compound & case & functional & remark & result \\
\hline
hydroxylated (101) surface of α-cristobalite SiO$_{2}$, 4.9 OH nm⁻², all single silanols & reaction O-SiHMe(OEt)* + O3 → O-SiMe(OEt)(OOOH)* (oxidant's insertion; following O-H* + SiHMe(OEt)2 → O-SiHMe(OEt)* + EtOH; the grafted Si is bonded to one O of the surface), surface supercell of 1.63 nm² & transition-state theory on HSE06-D3(BJ)//r²SCAN+rVV10 & not checked against measurements; one determinant describes ozone poorly & log rate (base 10, s⁻¹ per free site) with the gas at 1 Torr as the initial state, at 100 °C -0.6; log rate (base 10, s⁻¹ per free site) with the gas at 1 Torr as the initial state, at 200 °C -0.1; log rate (base 10, s⁻¹ per free site) with the gas at 1 Torr as the initial state, at 300 °C 0.3; log rate (base 10, s⁻¹ per free site) with the gas at 1 Torr as the initial state, at 400 °C 0.6; base-10 logarithm of the rate constant (s⁻¹) at 100 °C, with the adsorbed state as the initial state 7.6; base-10 logarithm of the rate constant (s⁻¹) at 200 °C, with the adsorbed state as the initial state 8.5 \\
otherwise Cl-terminated Ge(001)-(2×1) & reaction SiH3CH3(g) → SiH3* + CH3* (dissociative adsorption) at the two atoms of one dimer (bare Ge and bare Ge), surface supercell of 2.56 nm² & transition-state theory on HSE06-D3(BJ)//r²SCAN+rVV10 with a ωB97M-V cluster correction & r2SCAN+rVV10 missed its lab check on barriers; a higher saddle may lie on the way & log rate (base 10, s⁻¹ per free site) with the gas at 1 Torr as the initial state, at 300 °C -6.2; log rate (base 10, s⁻¹ per free site) with the gas at 1 Torr as the initial state, at 400 °C -5.1; log rate (base 10, s⁻¹ per free site) with the gas at 1 Torr as the initial state, at 500 °C -4.3; base-10 logarithm of the rate constant (s⁻¹) at 300 °C, with the adsorbed state as the initial state -3.5; base-10 logarithm of the rate constant (s⁻¹) at 400 °C, with the adsorbed state as the initial state -1.2; base-10 logarithm of the rate constant (s⁻¹) at 500 °C, with the adsorbed state as the initial state 0.5 \\